| compound | symmetry | system | method | remark | surface energy [J/m²] |
|---|---|---|---|---|---|
| ZnCd3S4 | R3m | (11-20) slab, slab thickness = 6.0 Å | r2SCAN meta-GGA | - | 0.5 |
| FePtNi2 | I-4m2 | (100) surface, 3.6 Å film | DFT (PBEsol) | - | 2.5 |
| La6CN2 | P-1 | (001) slab, slab thickness = 8.3 Å | r2SCAN meta-GGA | doubtful: it includes the strain energy of another functional's geometry | 0.7 |
| Al12Ti | Im-3 | (001) slab, slab thickness = 7.6 Å | PET-OMat-S (machine-learned potential) | - | 1.0 |
| Al2Au2U | Cmme | (110) slab, slab thickness = 4.3 Å | PBEsol+SOC | not the ground state | 1.4 |
| UNCl | P4/nmm | (100) slab, slab thickness = 3.8 Å | r2SCAN meta-GGA | doubtful: it includes the strain energy of another functional's geometry | 0.4 |
| AlIn2 | Fddd | (010) slab, slab thickness = 7.2 Å | vdW-DF | doubtful: it includes the strain energy of another functional's geometry | 0.4 |
| Pt2Fe | I41/amd | (001) slab, slab thickness = 5.7 Å | HSE06 hybrid DFT | doubtful: it includes the strain energy of another functional's geometry | 2.2 |
| ZnHgCdSe3 | Cm | (010) slab, slab thickness = 4.2 Å | DFT-LDA | doubtful: it includes the strain energy of another functional's geometry | 0.4 |
| W2Ta3C5 | Immm | (010) slab, slab thickness = 4.4 Å | r2SCAN+D3(BJ) | doubtful: it includes the strain energy of another functional's geometry | 1.9 |
| AlGaCa6 | I4/mmm | (100) slab, slab thickness = 13.1 Å | HSE06 hybrid DFT | doubtful: it includes the strain energy of another functional's geometry | 0.6 |
| WHfO4 | P4/nmm | (100) slab, slab thickness = 3.5 Å | vdW-DF-cx | doubtful: it includes the strain energy of another functional's geometry | 1.3 |